DFT results

BeAl2SiN4 (Pc) was studied in r²SCAN, where its shear modulus G equals 152 GPa and its Young's modulus E equals 368 GPa.